First-principles data

Formula	Symmetry	Case	Functional	Remark	Result
CaMg2Rh	Pnma	neutral Ca vacancy, 32-atom cell, from the pure elements	SCAN+rVV10	doubtful: it includes the strain energy of another functional's geometry	E$_{f}$ 2.41 eV
HgZn$_{3}$STe$_{3}$	P3m1	-	HSE06 hybrid DFT	-	average electron effective mass 0.11 mₑ
NpAsSe	P4/nmm	neutral vacant Se site, 24-atom simulation cell	DFT-LDA	-	density of states within about 0.4 eV of the Fermi energy 2.159 states/eV per atom; spin polarisation of the electronic states near the Fermi level 88.43 %; total spin moment per cell 30.31 Bohr magnetons; maximum atom-resolved spin moment 3.447 Bohr magnetons
AgCuAl$_{2}$	P3m1	-	vdW-DF3-opt2	-	density of states within about 0.4 eV of the Fermi energy 0.301 states/eV per atom
Sr2NiGe	R3m	Al substituting for Ge, 1 in 7	HSE06 hybrid DFT	-	density of states within about 0.4 eV of the Fermi energy 0.611 states/eV per atom
TiW$_{2}$NbSe$_{8}$	P$\bar{6}$m2	-	OFR2	-	density of states within about 0.4 eV of the Fermi energy 0.347 states/eV per atom
SrPt$_{2}$B	P3$_{2}$12	substitutional Ga impurity at the B site, sublattice concentration 1/9	r²SCAN+SOC	-	density of states within about 0.4 eV of the Fermi energy 0.355 states/eV per atom
SnGeSi$_{2}$O$_{8}$	P2/m	substitutional Ga impurity at the Sn site, sublattice concentration 1/4	SevenNet-0 (machine-learned potential)	-	substitution energy E$_{sub}$ -0.11 eV
Na2ThF6	P321	O substituting for F (3-fold site), 1 in 18	DFT (PBEsol)	doubtful	calculated widest DOS gap near the Fermi level E$_{F}$ 4.398 eV
Y2Ni3TiGe4	P-4m2	Mn substituting for Ni (8-fold site), 1 in 12	vdW-DF2	doubtful: it includes the strain energy of another functional's geometry	substitution energy E$_{sub}$ 0.61 eV
Mg2LaSnGe	I4mm	(100) surface, 13.2 Å film	DFT-LDA	doubtful: it includes the strain energy of another functional's geometry	surface energy γ 1.12 J m⁻²
Al3PO7	R3m	neutral O vacancy (2-fold site), 33-atom cell, from the pure elements	MS-B86bl	-	E$_{f}$ 4.43 eV